DFT results

HSE06 run on m-hafnia, defect pair of a La-for-Hf substitution and a W-for-Hf substitution finished: binding energy (positive if they attract) (Fermi level at mid-gap) = 0.67 eV, binding energy (positive if they attract) (between neutral defects) = 3.14 eV